DFT results

hybrid DFT (HSE06) run on Sc6SeS5(010) in C2/m, no. 12, 16.5 Å film finished: work function = 2.65 eV
DFT (r2SCAN) run on Sr2Cu in I4/mmm, no. 139 finished: volume = 35.1 Å³ per atom
hybrid DFT (HSE06) run on CsKPdH2 in I4mm, neutral K-on-Cs antisite, 25-atom cell finished: calculated widest gap near the Fermi level = 1.669 eV, calculated gap between filled and empty levels = 1.669 eV
DFT (PBEsol) run on BaPd2Al5(010) in Immm, no. 71, 11.0 Å film finished: work function = 3.65 eV
r²SCAN-L run on Ti3B4 in C2/m, no. 12, In dopant on a Ti site (7-fold site), 1 in 15 finished: density of states within about 0.4 eV of the Fermi level = 0.363 states/eV per atom
DFT (r2SCAN) run on V2Rh3(110) in Immm, no. 71, 6.5 Å film finished: work function = 4.84 eV
DFT (PBEsol) run on BaPtIrGe2 in I-4m2, no. 119, neutral Ir interstitial, 25-atom cell finished: largest shift of a host atom = 0.554 Å
DFT (r2SCAN) run on SrMg3Cu(001) in P2_1/m, no. 11, 13.7 Å film finished: density of states within about 0.2 eV of the Fermi level = 0.633 states/eV per atom
DFT (r2SCAN) run on PdCu2 in I4/mmm, (001) surface, 4.5 Å film (remark: doubtful) finished: work function = 4.46 eV
hybrid DFT (HSE06) run on actinium oxybromide(100) in P4/nmm, no. 129, 6.4 Å film finished: electron affinity = 1.51 eV
r²SCAN+rVV10 run on Ni3Te2Se4(010) in C2/m, no. 12, 3.7 Å film finished: work function = 4.95 eV
DFT (PBEsol) run on Mg4Rh3Cu in I4/mmm, no. 139 (remark: without LO-TO splitting) finished: top optical phonon = 339 cm⁻¹
PBEsol+D3(BJ) run on NaCd4P3(11-20) in R-3m, no. 166, 6.5 Å film finished: ionization potential = 4.50 eV
DFT (r2SCAN) run on Y4SbBi3 in P2/c, no. 13, neutral Bi vacancy (site 1 of 3), 32-atom cell, from the pure elements finished: defect formation energy = 3.17 eV
PBEsol+DMFT run on VPd5 in Cmmm, no. 65 finished: largest lasting moment of a d shell in the paramagnet = 1.123 μB, largest instantaneous moment of a d shell = 2.173 μB, mass enhancement of the quasiparticles = 1.696
DFT (PBEsol) run on Sc2N(001) in I4_1/amd, no. 141, 7.1 Å film finished: surface energy = 1.37 J/m²
PBEsol+DMFT run on titanium dioxide-II, As dopant on an O site, 1 in 32 finished: largest lasting moment of a d shell in the paramagnet = 0.049 μB, largest instantaneous moment of a d shell = 1.223 μB
AM05 run on Mg2MnO3 in C2/m, Li substituting for Mg, 1 in 8 (remark: doubtful: it includes the strain energy of another functional's geometry) finished: substitution energy = 0.86 eV
DFT (PBEsol) run on Pt2Ni3B2(110) in C2/m, no. 12, 8.4 Å film finished: surface energy = 2.72 J/m²
HSE06+D3 run on Hf3Zr3S2Se10 in Cm, no. 8 finished: density = 6.053 g/cm³, mean distance to the nearest neighbour = 2.606 Å, lattice constant a = 14.15 Å, lattice constant b = 11.20 Å, lattice constant c = 6.468 Å, β of the conventional cell = 117.2 °
RS-DDH run on thortveitite (scandium disilicate), Ta dopant on a Sc site, 1 in 6 finished: calculated widest gap near the Fermi level = 4.557 eV, calculated gap between filled and empty levels = 2.575 eV, net spin moment of the cell = 2 μB, largest spin moment on one atom = 1.030 μB
hybrid DFT (HSE06) run on Sc2SbTe(110) in P4/mmm, no. 123, 8.7 Å film (remark: doubtful: it includes the strain energy of another functional's geometry) finished: surface energy = 0.45 J/m²
hybrid DFT (HSE06) run on MgPbSSe in P-6m2, no. 187, P dopant on a S site (next to 6 Mg), 1 in 8 (remark: doubtful: it includes the strain energy of another functional's geometry) finished: substitution energy = 2.75 eV
DD-r²SCANH run on spinel zinc gallate finished: calculated widest gap near the Fermi level = 5.633 eV, calculated gap between filled and empty levels = 5.633 eV
DFT (r2SCAN) run on MgRuIrSn in F-43m, no. 216, Sb dopant on a Sn site, 25% Sb finished: density of states within about 0.4 eV of the Fermi level = 0.250 states/eV per atom
hybrid DFT (HSE06) run on In4As3Sb in Pmm2, no. 25 finished: calculated gap between filled and empty levels = 0.072 eV
DFT (r2SCAN) run on NbCo2Cu in Fm-3m, (110) surface, 4.1 Å film finished: work function = 4.36 eV
hybrid DFT (HSE06) run on MgMn2Cl6 in C2/m, no. 12, neutral Cu at an interstitial site, 36-atom cell, from the pure elements (remark: not the ground state; doubtful: it includes the strain energy of another functional's geometry) finished: defect formation energy = 3.13 eV
PBEsol+U run on AgCoF4 in Cmmm, no. 65 (remark: not the ground state) finished: largest spin moment on one atom = 3.145 μB
DFT (r2SCAN) run on Na2HOBr(010) in P2_1/m, no. 11, 3.7 Å film (remark: doubtful: this method may have relaxed the cell to another structure than the given one) finished: calculated smallest direct gap = 4.257 eV
DFT (PBEsol) run on Cr4Fe(001) in C2/m, no. 12, 9.5 Å film finished: density of states within about 0.2 eV of the Fermi level = 1.069 states/eV per atom, spin polarisation near the Fermi level = 9.77 %, largest spin moment on one atom = 1.667 μB
PET-OMat-S (machine-learned potential) run on CdGa2SnO6 in C2/c, In substituting for Sn, 1 in 4 finished: substitution energy = 1.44 eV